Mo6Ti [P-1], neutral carbon in an interstitial position, 28-atom supercell; DFT (r2SCAN); density of states within about 0.4 eV of the Fermi level 0.577 states/eV per atom
ordered Ta0.8Nb0.2N [P-6m2], neutral niobium antisite on the tantalum site (site 2 of 2), 40-atom supercell; DFT (PBEsol) (remark: doubtful: the average over energy may be far from the value at the Fermi level itself, and can even change the other way); density of states within about 0.4 eV of the Fermi level 0.079 states/eV per atom
NiPtCoFe [P4/mmm]; optB86b-vdW; density of states within about 0.4 eV of the Fermi level 0.868 states/eV per atom; spin polarisation near the Fermi level -41.12 %; largest spin moment on one atom 2.836 μB
Hf3ZrC2N2 [I4/mmm], neutral Hf vacancy (next to 2 C and 4 N), 32-atom cell; DFT (r2SCAN); density of states within about 0.4 eV of the Fermi level 0.168 states/eV per atom